First-principles data

Pt2Pb3Se2Te3 (R3m); HSE06; computed band gap Eg: 0.00 eV
Ca₂O₇SrTi₂ (I4/mmm); HSE06; computed band gap Eg: 3.35 eV
C₃Cd₂N₆Zn (C2/m), +2% biaxial strain parallel to (010), zero out-of-plane strain; DD-RSH-CAM; computed band gap Eg: 4.53 eV
LiSSeY (R3m); r2SCAN+D3(BJ); computed band gap Eg: 2.10 eV